First-principles data

According to r²SCAN, harmonic, YScO3 [Pnma] has a r2SCAN frequency of the lowest optical mode at Γ (negative values denote imaginary frequencies) of 96 cm^-1, a frequency of the top phonon branch at Γ at the r2SCAN level, ignoring LO-TO splitting of 667 cm^-1, a lowest r2SCAN phonon frequency at zone-boundary points q = G/2 (negative if imaginary) of 43 cm^-1, a largest imaginary phonon frequency (r2SCAN, given as negative, 0 if none) of 0 cm^-1, a maximum phonon energy ħω_max (r²SCAN) of 705 cm^-1 and an average phonon frequency (r2SCAN) of 340 cm^-1.

According to r²SCAN, harmonic, Zn2SrO3 [#36] has a r2SCAN frequency of the lowest optical mode at Γ (negative values denote imaginary frequencies) of 80 cm^-1, a frequency of the top phonon branch at Γ at the r2SCAN level, ignoring LO-TO splitting of 571 cm^-1, a lowest r2SCAN phonon frequency at zone-boundary points q = G/2 (negative if imaginary) of 15 cm^-1, a largest imaginary phonon frequency (r2SCAN, given as negative, 0 if none) of 0 cm^-1, a maximum phonon energy ħω_max (r²SCAN) of 579 cm^-1 and an average phonon frequency (r2SCAN) of 286 cm^-1.

At the r²SCAN, harmonic level, AgRbPS3 [#12] shows a r2SCAN frequency of the lowest optical mode at Γ (negative values denote imaginary frequencies) of 42 cm^-1, a frequency of the top phonon branch at Γ at the r2SCAN level, ignoring LO-TO splitting of 619 cm^-1, a lowest r2SCAN phonon frequency at zone-boundary points q = G/2 (negative if imaginary) of 19 cm^-1, a largest imaginary phonon frequency (r2SCAN, given as negative, 0 if none) of 0 cm^-1, a maximum phonon energy ħω_max (r²SCAN) of 631 cm^-1 and an average phonon frequency (r2SCAN) of 211 cm^-1.

At the r²SCAN, harmonic level, Pd3Cs2S4 [#69] shows a r2SCAN frequency of the lowest optical mode at Γ (negative values denote imaginary frequencies) of 48 cm^-1, a frequency of the top phonon branch at Γ at the r2SCAN level, ignoring LO-TO splitting of 355 cm^-1, a lowest r2SCAN phonon frequency at zone-boundary points q = G/2 (negative if imaginary) of 14 cm^-1, a largest imaginary phonon frequency (r2SCAN, given as negative, 0 if none) of 0 cm^-1, a maximum phonon energy ħω_max (r²SCAN) of 355 cm^-1 and an average phonon frequency (r2SCAN) of 173 cm^-1.